- reaction Mo(NH2)Cp2* → Mo(NH2)(Cp)* + (Cp)* on Mo/N-terminated β-Mo2N(001): harmonic transition-state theory on r²SCAN+rVV10//rev-vdW-DF2 (remark: the same calculation in rev-vdW-DF2 missed its lab check on barriers) base-10 logarithm of the forward reaction rate constant in s⁻¹ at 200 °C 4.9, base-10 logarithm of the forward reaction rate constant in s⁻¹ at 300 °C 6.3, base-10 logarithm of the forward reaction rate constant in s⁻¹ at 400 °C 7.3, log10 of the reverse reaction rate per site in s⁻¹ at unit coverages and 300 °C -0.6
- the reaction Al(CH3)2BrCl* → Al(CH3)2Cl* + Br* on Al/Sc-terminated Al3Sc(111): harmonic transition-state theory on RPBE//rev-vdW-DF2 base-10 logarithm of the forward reaction rate constant in s⁻¹ at 200 °C 10.8, base-10 logarithm of the forward reaction rate constant in s⁻¹ at 300 °C 11.1, base-10 logarithm of the forward reaction rate constant in s⁻¹ at 400 °C 11.3, log10 of the reverse reaction rate per site in s⁻¹ at unit coverages and 300 °C 8.6
- reaction RuO(cod)* → RuO* + cod* on Ru(0001), cod: 1,5-cyclooctadiene: harmonic transition-state theory on optB88-vdW//rev-vdW-DF2 (remark: the same calculation in rev-vdW-DF2 missed its lab check on barriers; the saddle has no imaginary mode on a rigid slab; DFT didn't follow the whole path) base-10 logarithm of the forward reaction rate constant in s⁻¹ at 200 °C -3.7, base-10 logarithm of the forward reaction rate constant in s⁻¹ at 300 °C -1.0, base-10 logarithm of the forward reaction rate constant in s⁻¹ at 400 °C 0.9, log10 of the reverse reaction rate per site in s⁻¹ at unit coverages and 300 °C 2.5
- Langmuir–Hinshelwood step CH* + O* → C* + OH* on Cu(111): harmonic transition-state theory on r²SCAN+rVV10//rev-vdW-DF2 (remark: the same calculation in rev-vdW-DF2 missed its lab check on barriers) 200 °C forward rate constant per site at unit coverages, log10(k/s⁻¹) -4.9, 300 °C forward rate constant per site at unit coverages, log10(k/s⁻¹) -1.7, 400 °C forward rate constant per site at unit coverages, log10(k/s⁻¹) 0.6, log10 of the reverse reaction rate per site in s⁻¹ at unit coverages and 300 °C 3.7
- dissociation of adsorbed CH<sub>3</sub>C into adsorbed CH<sub>2</sub>C and H on the Al/Rh-terminated RhAl(110) surface: harmonic transition-state theory on rev-vdW-DF2 (remark: this method missed its lab check on barriers) base-10 logarithm of the forward reaction rate constant in s⁻¹ at 200 °C 6.2, base-10 logarithm of the forward reaction rate constant in s⁻¹ at 300 °C 7.1, base-10 logarithm of the forward reaction rate constant in s⁻¹ at 400 °C 7.8, log10 of the reverse reaction rate per site in s⁻¹ at unit coverages and 300 °C 6.9
- surface reaction cyclo[CH<sub>2</sub>CH<sub>2</sub>CH<sub>2</sub>CH<sub>2</sub>CH<sub>2</sub>CH]* → cyclo[CH<sub>2</sub>CH<sub>2</sub>CH<sub>2</sub>CH<sub>2</sub>CHCH]* + H* over the Al-terminated (110) plane of Al<sub>3</sub>Ti: harmonic transition-state theory on optB88-vdW//rev-vdW-DF2 (remark: the same calculation in rev-vdW-DF2 missed its lab check on barriers) base-10 logarithm of the forward reaction rate constant in s⁻¹ at 200 °C 1.2, base-10 logarithm of the forward reaction rate constant in s⁻¹ at 300 °C 3.3, base-10 logarithm of the forward reaction rate constant in s⁻¹ at 400 °C 4.8, log10 of the reverse reaction rate per site in s⁻¹ at unit coverages and 300 °C 5.0
- dissociation of adsorbed CH<sub>3</sub>CCCCH<sub>2</sub> into adsorbed CH<sub>2</sub>CCCCH<sub>2</sub> and adsorbed H on the Ru/Si-terminated (110) surface of CsCl-type RuSi: harmonic transition-state theory on RPBE//rev-vdW-DF2 base-10 logarithm of the forward reaction rate constant in s⁻¹ at 200 °C 4.0, base-10 logarithm of the forward reaction rate constant in s⁻¹ at 300 °C 5.5, base-10 logarithm of the forward reaction rate constant in s⁻¹ at 400 °C 6.6, log10 of the reverse reaction rate per site in s⁻¹ at unit coverages and 300 °C 8.3
- the reaction Al(EtCp)I* → Al(EtCp)* + I* on Al/Co-terminated CoAl(110): harmonic transition-state theory on RPBE//rev-vdW-DF2 (remark: an earlier saddle may be higher) base-10 logarithm of the forward reaction rate constant in s⁻¹ at 200 °C 3.7, base-10 logarithm of the forward reaction rate constant in s⁻¹ at 300 °C 5.2, base-10 logarithm of the forward reaction rate constant in s⁻¹ at 400 °C 6.2, log10 of the reverse reaction rate per site in s⁻¹ at unit coverages and 300 °C -4.3
- reaction TiCpCl2* + AlH(CH3)2Cl* → Ti(CH3)CpCl2* + AlH(CH3)Cl* on Al-terminated γ-TiAl(110): harmonic transition-state theory on r²SCAN+rVV10//rev-vdW-DF2 (remark: the same calculation in rev-vdW-DF2 missed its lab check on barriers; the energy of spin polarization is rev-vdW-DF2's; a bond is so stretched that an adsorbate may be little more than its pieces; the barrier may be far too high, as the path may not begin at the reactant's lowest pose; only an estimate, as no saddle converged; the slab's lower magnetic state isn't used; further bonds break past the saddle) 200 °C forward rate constant per site at unit coverages, log10(k/s⁻¹) -3.0, 300 °C forward rate constant per site at unit coverages, log10(k/s⁻¹) -0.4, 400 °C forward rate constant per site at unit coverages, log10(k/s⁻¹) 1.5
- the reaction P2* → 2 P* on Al-terminated RuAl(100): harmonic transition-state theory on optB88-vdW//rev-vdW-DF2 (remark: the same calculation in rev-vdW-DF2 missed its lab check on barriers) base-10 logarithm of the forward reaction rate constant in s⁻¹ at 200 °C 10.9, base-10 logarithm of the forward reaction rate constant in s⁻¹ at 300 °C 11.2, base-10 logarithm of the forward reaction rate constant in s⁻¹ at 400 °C 11.4, log10 of the reverse reaction rate per site in s⁻¹ at unit coverages and 300 °C 1.6
- CCCCC* → CCCC* + C* step on silicon-terminated C54-TiSi<sub>2</sub>(111): harmonic transition-state theory on RPBE//rev-vdW-DF2 (remark: the surface itself rearranges; the barrier may be too low, as DFT didn't follow the whole path) base-10 logarithm of the forward reaction rate constant in s⁻¹ at 200 °C -2.5, base-10 logarithm of the forward reaction rate constant in s⁻¹ at 300 °C 0.2, base-10 logarithm of the forward reaction rate constant in s⁻¹ at 400 °C 2.2, log10 of the reverse reaction rate per site in s⁻¹ at unit coverages and 300 °C 3.8
- dissociation of adsorbed CH<sub>2</sub>N into CH<sub>2</sub>* and N* on Si-terminated Mo<sub>5</sub>Si<sub>3</sub>(110): harmonic transition-state theory on optB88-vdW//rev-vdW-DF2 (remark: the same calculation in rev-vdW-DF2 missed its lab check on barriers) base-10 logarithm of the forward reaction rate constant in s⁻¹ at 200 °C -1.7, base-10 logarithm of the forward reaction rate constant in s⁻¹ at 300 °C 0.9, base-10 logarithm of the forward reaction rate constant in s⁻¹ at 400 °C 2.8, log10 of the reverse reaction rate per site in s⁻¹ at unit coverages and 300 °C -1.1
- the reaction H2O* + Cl* → HCl* + OH* on Al-terminated Al3Ta(110): harmonic transition-state theory on r²SCAN+rVV10//rev-vdW-DF2 (remark: the same calculation in rev-vdW-DF2 missed its lab check on barriers; a lower minimum lies just before the saddle) 200 °C forward rate constant per site at unit coverages, log10(k/s⁻¹) 7.2, 300 °C forward rate constant per site at unit coverages, log10(k/s⁻¹) 8.0, 400 °C forward rate constant per site at unit coverages, log10(k/s⁻¹) 8.6
- the reaction Mo(CH2CHCH2)Cp(CO)2* → Mo(CH2CHCH2)Cp(CO)* + CO* on Mo(110) precovered with 11.4 H per nm², 1.75 nm² cell: harmonic transition-state theory on rev-vdW-DF2 (remark: this method missed its lab check on clean surfaces' barriers; an adsorbed state may be short-lived; no saddle, as the path falls straight to the products; may be too fast, as any rise to the separated fragments isn't counted) base-10 logarithm of the forward reaction rate constant in s⁻¹ at 200 °C 11.5, base-10 logarithm of the forward reaction rate constant in s⁻¹ at 300 °C 11.9, base-10 logarithm of the forward reaction rate constant in s⁻¹ at 400 °C 12.2
- reaction Ta(N(CH3)2)(NH2)* + H* → Ta(NH2)* + HN(CH3)2* on N-terminated ε-TaN(10-11): harmonic transition-state theory on rev-vdW-DF2 (remark: this method missed its lab check on barriers) 200 °C forward rate constant per site at unit coverages, log10(k/s⁻¹) -11.3, 300 °C forward rate constant per site at unit coverages, log10(k/s⁻¹) -7.0, 400 °C forward rate constant per site at unit coverages, log10(k/s⁻¹) -4.0, log10 of the reverse reaction rate per site in s⁻¹ at unit coverages and 300 °C 2.9
- reaction Ir(MeCp)(chd)* → Ir(cyclo[CH2CHCHCHCHCH])(MeCp)* + H* on Ir(111) precovered with 7.4 O per nm², 1.61 nm² cell, chd: 1,3-cyclohexadiene: harmonic transition-state theory on RPBE//rev-vdW-DF2 (remark: an adsorbed state may be short-lived; may be too fast, as any rise to the separated fragments isn't counted; the reactant is unbound in this method, so this means little) base-10 logarithm of the forward reaction rate constant in s⁻¹ at 200 °C 12.9, base-10 logarithm of the forward reaction rate constant in s⁻¹ at 300 °C 13.0, base-10 logarithm of the forward reaction rate constant in s⁻¹ at 400 °C 13.1